Calculated properties

We ran TASK on iron on the gallium site near the interface of a-Al2O3 on a-InGaZnO4 (distance from interface 1 into the amorphous InGaZnO4: 2.3 Å) (remark: one site in one model; the glass itself may hold the carrier; the same calculation in HSE06 missed its lab check) and found that its (+1/0) charge transition level above the VBM of amorphous InGaZnO4 is 0.51 eV. We ran DFT-r2SCAN on interstitial O near the interface of amorphous HfO2 on amorphous InGaZnO4 (3.9 Å into the amorphous HfO2 from interface 1, bonded to 3 Hf + 1 O at charge +2, bonded to 3 Hf at charge -2) (remark: one site in one model; a metastable level in HSE06; the glass itself may hold the carrier; includes a wider rearrangement of the stack; the defect moves or rebonds away from this site; not converged with the cell's size; its depth differs with its charge; the same calculation in HSE06 missed its lab check) and found that its (0/-2) charge transition level above the VBM of amorphous InGaZnO4 is 1.11 eV and its (-1/-2) charge transition level above the VBM of amorphous InGaZnO4 is 0.48 eV. We ran DFT-HSE06 on O vacancy with added S near the amorphous SiO2/amorphous InGaZnO4 interface (distance from interface 1 into the amorphous InGaZnO4: 0.8 Å) (remark: one site in one model; a metastable level; this method missed its lab check) and found that its (+1/0) charge transition level above the VBM of amorphous InGaZnO4 is 1.34 eV.